Computed values

formula; symmetry; case; theory; separation of the tantalum–aluminum neighbours most extended by the load at 0% applied tensile strain [Å]; separation of the tantalum–aluminum neighbours most extended by the load at 1% applied tensile strain [Å]; separation of the tantalum–aluminum neighbours most extended by the load at 2.5% applied tensile strain [Å]; separation of the tantalum–aluminum neighbours most extended by the load at 5% applied tensile strain [Å]; separation of the tantalum–aluminum neighbours most extended by the load at 7.5% applied tensile strain [Å]; separation of the tantalum–aluminum neighbours most extended by the load at 10% applied tensile strain [Å]
tetragonal TaAl3; No. 139; TiAl3-type (D022) structure, pulled in tension along [001] under a constant hydrostatic pressure of 4 GPa, other stresses allowed to relax, with stress and strain zeroed at the pressurized state; DFT (r2SCAN); 2.835; 2.849; 2.870; 2.906; 2.943; 2.981